When the silicon–zirconium complex (SiHf–ZrHf) in o-HfO$_2$ in #29 (charge -1, spin 1/2, about C1 symmetry, nucleus: O with 1 Si at 1.71 Å and 2 Hf at 2.11 to 2.23 Å, 1.71 Å from the atom with the most spin) is calculated with HSE06 hybrid DFT (remark: the electron may be partly the host's own), the principal component of A(¹⁷O) with the smallest absolute value is -44.6 MHz, the principal component of A(¹⁷O) with the second-largest magnitude is -45.5 MHz, the largest-magnitude principal value of the ¹⁷O hyperfine tensor is -68.2 MHz and the core contribution to the ¹⁷O Fermi contact term is 5.11 MHz.